First-principles data

crystal, system, functional, remark, result
InGaZnO₄ quenched into the amorphous state at 270 K ps⁻¹, "O atom (neighbours Zn at 1.93 Å (which has 4 O), Zn at 2.05 Å (4 O), In at 2.18 Å (6 O), In at 2.39 Å (6 O); 2.59 Å from the defect) at an O vacancy (charge 0; the missing O was bonded to 1 In, 1 Ga and 2 Zn; nearest metals Ga at 1.5 Å, Zn at 1.8 Å, In at 2.3 Å, Zn at 2.6 Å and Ga at 3.4 Å)", LAK with a full core hole on r2SCAN geometries, such values missed their lab check; a learned potential made the glass; the structure isn't a minimum in HSE06; includes a lasting rearrangement of the glass, "O K-edge XANES onset shift (same atom, with defect minus without) -0.28 eV; centre-of-gravity shift of the O K-edge absorption spectrum with respect to the same atom in the defect-free cell -0.27 eV"
amorphous In-Zn mixed oxide with a molar In-to-Zn ratio of 1:1, "O atom (of a hydroxyl; neighbours Zn at 2.13 Å (which has 4 O), In at 2.19 Å (6 O), In at 2.20 Å (6 O); H at 1.010 Å; 1.01 Å from the defect) at interstitial H (charge +1; as a hydroxyl; nearest metals Zn at 2.4 Å, Zn at 2.6 Å, In at 2.6 Å, In at 2.8 Å and In at 3.0 Å)", r2SCAN with half a core hole, such values missed their lab check; a learned potential made the glass, "O K-edge XANES onset shift (same atom, with defect minus without) 1.61 eV; centre-of-gravity shift of the O K-edge absorption spectrum with respect to the same atom in the defect-free cell 1.67 eV"
amorphous In-Ga-Zn-O (In:Ga:Zn = 1:2:1), "O atom (neighbours Ga at 1.89 Å (which has 4 O), In at 2.22 Å (5 O), In at 2.23 Å (5 O), In at 2.44 Å (6 O); 1.75 Å from the defect) at an O vacancy (charge +2; the missing O was bonded to 2 In and 1 Ga; nearest metals Ga at 2.0 Å, In at 2.0 Å, In at 2.9 Å, In at 3.4 Å and Ga at 3.5 Å)", LAK with a full core hole on r2SCAN geometries, such values missed their lab check; a learned potential made the glass; includes a lasting rearrangement of the glass, "O K-edge XANES onset shift (same atom, with defect minus without) -0.13 eV; centre-of-gravity shift of the O K-edge absorption spectrum with respect to the same atom in the defect-free cell -0.08 eV"
amorphous In-Ga oxide (In:Ga = 3:1), hydroxyl's O at interstitial H (charge +1), LAK with a full core hole on r2SCAN geometries, such values missed their lab check; a learned potential made the glass; some sites aren't minima in HSE06; some sites include a lasting rearrangement of the glass, "shift in the O K-edge absorption threshold from that of the same atom with no defect, average of 16 sites 2.08 eV; O K-edge XANES onset shift vs. the same atom without the defect (min of 16 sites) 1.33 eV; maximum signed shift among 16 sites of the O K-edge NEXAFS onset from that of the same atom in the defect-free cell 2.52 eV; standard deviation (1σ) of the O K-edge absorption onset shift over 16 sites 0.27 eV; shift in the O K-edge absorption threshold from that of the same atom with no defect, average of the 4 sites with bonds to 2 indium and 1 gallium atoms 2.07 eV; shift of the onset of the O K-edge absorption (relative to the same atom without the defect, mean over the 9 sites where it's bonded to 3 In) 2.08 eV"
amorphous In-Ga mixed oxide with a molar In-to-Ga ratio of 1:1, "O atom (of a hydroxyl; neighbours Ga at 1.92 Å (which has 5 O), In at 2.21 Å (6 O), In at 2.52 Å (6 O); H at 0.969 Å; 0.97 Å from the defect) at interstitial H (charge +1; as a hydroxyl; nearest metals Ga at 2.4 Å, In at 2.6 Å, Ga at 2.9 Å, In at 3.0 Å and In at 3.2 Å)", r2SCAN with half a core hole, such values missed their lab check; a learned potential made the glass, "O K-edge XANES onset shift (same atom, with defect minus without) 2.61 eV; centre-of-gravity shift of the O K-edge absorption spectrum with respect to the same atom in the defect-free cell 1.56 eV"
amorphous In-Ga-Zn-O (In:Ga:Zn = 3:1:2), "O atom (neighbours Ga at 1.86 Å (which has 4 O), Ga at 1.96 Å (4 O), In at 2.27 Å (5 O), In at 2.57 Å (6 O); 2.08 Å from the defect) at an O vacancy (charge 0; the missing O was bonded to 1 In, 2 Ga and 1 Zn; nearest metals In at 1.7 Å, Ga at 2.0 Å, Zn at 2.1 Å, Ga at 2.2 Å and In at 3.7 Å)", r2SCAN with half a core hole, such values missed their lab check; a learned potential made the glass; it may ionize in a larger cell, "O K-edge XANES onset shift (same atom, with defect minus without) -0.29 eV; centre-of-gravity shift of the O K-edge absorption spectrum with respect to the same atom in the defect-free cell -0.48 eV"
amorphous Ga₂O₃, "O atom (of a hydroxyl; neighbours Ga at 1.90 Å (which has 5 O), Ga at 2.01 Å (6 O); H at 0.969 Å; 0.97 Å from the defect) at interstitial H (charge +1; as a hydroxyl; nearest metals Ga at 2.3 Å, Ga at 2.6 Å, Ga at 2.7 Å, Ga at 2.8 Å and Ga at 2.9 Å)", r2SCAN with half a core hole, such values missed their lab check; a learned potential made the glass; includes a lasting rearrangement of the glass, "O K-edge XANES onset shift (same atom, with defect minus without) 2.01 eV; centre-of-gravity shift of the O K-edge absorption spectrum with respect to the same atom in the defect-free cell 1.00 eV"
amorphous In-Ga-Zn-O (In:Ga:Zn = 1:1:2), "O atom (neighbours Zn at 1.83 Å (which has 3 O), Ga at 1.85 Å (4 O), Zn at 1.95 Å (5 O); 3.48 Å from the defect) at an O vacancy (charge +2; the missing O was bonded to 1 Ga and 2 Zn; nearest metals Zn at 2.4 Å, Zn at 2.5 Å, Ga at 3.0 Å, Zn at 3.6 Å and Zn at 3.6 Å)", LAK with a full core hole on r2SCAN geometries, such values missed their lab check; a learned potential made the glass, "O K-edge XANES onset shift (same atom, with defect minus without) -0.54 eV; centre-of-gravity shift of the O K-edge absorption spectrum with respect to the same atom in the defect-free cell 0.17 eV"
amorphous In-Ga-Zn-O (In:Ga:Zn = 1:1:4), "O atom (neighbours Zn at 1.91 Å (which has 4 O), Zn at 1.93 Å (4 O), Zn at 2.02 Å (3 O), Zn at 2.14 Å (3 O); 2.83 Å from the defect) at an O vacancy (charge 0; the missing O was bonded to 4 Zn; nearest metals Zn at 1.7 Å, Zn at 1.9 Å, Zn at 1.9 Å, Zn at 3.0 Å and In at 3.4 Å)", r2SCAN with a full core hole, such values missed their lab check; a learned potential made the glass, "O K-edge XANES onset shift (same atom, with defect minus without) -0.70 eV; centre-of-gravity shift of the O K-edge absorption spectrum with respect to the same atom in the defect-free cell -0.11 eV"
amorphous In-Ga-Zn-O (In:Ga:Zn = 2:2:1), "O atom (of a hydroxyl; neighbours Ga at 1.91 Å (which has 5 O), Zn at 2.08 Å (5 O); H at 0.971 Å; 0.97 Å from the defect) at interstitial H (charge +1; as a hydroxyl; nearest metals Ga at 2.4 Å, Zn at 2.5 Å, Ga at 2.5 Å, Ga at 2.8 Å and In at 2.9 Å)", r2SCAN with a full core hole, such values missed their lab check; a learned potential made the glass; includes a lasting rearrangement of the glass, "O K-edge XANES onset shift (same atom, with defect minus without) 2.59 eV; centre-of-gravity shift of the O K-edge absorption spectrum with respect to the same atom in the defect-free cell 0.75 eV"
amorphous In₂O₃, "O atom (of a hydroxyl; neighbours In at 2.20 Å (which has 5 O), In at 2.21 Å (5 O), In at 2.62 Å (6 O); H at 0.995 Å; 1.0 Å from the defect) at interstitial H (charge +1; as a hydroxyl; nearest metals In at 2.6 Å, In at 2.7 Å, In at 2.8 Å, In at 2.9 Å and In at 3.1 Å)", r2SCAN with half a core hole, such values missed their lab check; a learned potential made the glass, "O K-edge XANES onset shift (same atom, with defect minus without) 2.28 eV; centre-of-gravity shift of the O K-edge absorption spectrum with respect to the same atom in the defect-free cell 1.57 eV"
amorphous In-Ga-Zn-O (In:Ga:Zn = 2:1:2), "O atom (neighbours Zn at 1.96 Å (which has 4 O), In at 2.08 Å (5 O), In at 2.09 Å (6 O); 3.01 Å from the defect) at an O vacancy (charge 0; the missing O was bonded to 1 In and 2 Ga; nearest metals Ga at 1.6 Å, Ga at 1.6 Å, In at 2.7 Å, Ga at 3.2 Å and Zn at 3.3 Å)", LAK with a full core hole on r2SCAN geometries, such values missed their lab check; a learned potential made the glass, "O K-edge XANES onset shift (same atom, with defect minus without) -0.15 eV; centre-of-gravity shift of the O K-edge absorption spectrum with respect to the same atom in the defect-free cell 0.08 eV"